Computed values

La8NiIr5 (I-4)
functional: r²SCAN
calculated band gap with spin-orbit coupling: 0.00 eV

C4H12N2NiO6S2 (P21/c)
functional: r2SCAN+rVV10
formation energy: -0.6 eV per atom

SrCa$_8$As$_6$ (R$\bar{3}$)
functional: r2SCAN+rVV10
mean Bader basin volume (Sr): 20.5 Å³
mean Bader basin volume (Ca): 15.7 Å³
mean Bader basin volume (As): 47.6 Å³

CrCm$_2$O$_6$ (C2/c)
functional: r²SCAN
nearest neighbours (Cr–O): 1.63 Å
nearest neighbours (Cm–O): 2.31 Å

NaSnSb (P6$_3$mc)
functional: r2SCAN+rVV10
permittivity at 633 nm (ε1): 23
permittivity at 633 nm (ε2): 10

PbVO(PO$_4$) (P$\bar{1}$)
functional: r2SCAN+U
largest spin moment within a sphere: 1.53 μB

La$_4$Rh$_2$Ag$_5$ (P2/m)
functional: r²SCAN
formation energy: -0.4 eV per atom

C6H10N18O2 (P-1)
functional: r2SCAN+rVV10
electron density of states mass: 8.0 m_e
effective density of conduction states at 300 K: 5.6e+20 per cm³
distance to the next conduction band: 0.41 eV
hole mass: 26 m_e
hole density of states mass: 18 m_e
effective density of valence states at 300 K: 1.9e+21 per cm³

BaIr2Al5 (Immm)
functional: r²SCAN
states at the Fermi level per eV per atom of its element (Ba 5d): 0.51
states at the Fermi level per eV per atom of its element (Ir 5d): 0.37
states at the Fermi level per eV per atom of its element (Al 3p): 0.30

La$_5$Sc$_4$Pt$_4$ (I4/m)
functional: r²SCAN
field gradient Vzz (Sc): 2.89 ×10²¹ V/m²
field gradient's asymmetry (Sc): 0.42
quadrupole coupling size (Sc): 15.4 MHz
highest NQR line (Sc): 3.23 MHz

Fe$_6$O$_7$F$_5$ (C2)
functional: r2SCAN+U
electron density of states mass: 1.9 m_e
effective density of conduction states at 300 K: 6.4e+19 per cm³
distance to the next conduction band of its spin: 1.53 eV
distance to the conduction bottom of the other spin: 1.34 eV
hole mass: 1.8 m_e
hole density of states mass: 2.7 m_e

Zr$_6$MoAg (I4/mmm)
functional: r²SCAN
calculated band gap: 0.0 eV

Ca$_3$Zn (Pnma)
functional: r²SCAN
colour CIELAB (L*): 87
colour CIELAB (a*): 1
colour CIELAB (b*): 4
colour CIELAB (C*): 4

Sc$_3$FeC$_4$ (Immm)
functional: r²SCAN
log moment slope with log volume: 2.51
hydrostatic bulk modulus: 171 GPa

Eu$_2$O$_2$(CN$_2$) (P$\bar{3}$m1)
functional: r²SCAN
reflectance (450 nm): 13 %
reflectance (550 nm): 12 %
reflectance (633 nm): 11 %
reflectance (650 nm): 12 %

Ca$_3$Rh$_2$As$_4$ (C2/m)
functional: r²SCAN
states at the Fermi level per eV per atom of its element (Ca 3d): 0.17
states at the Fermi level per eV per atom of its element (Rh 4d): 0.56
states at the Fermi level per eV per atom of its element (As 4s): 0.021
states at the Fermi level per eV per atom of its element (As 4p): 0.30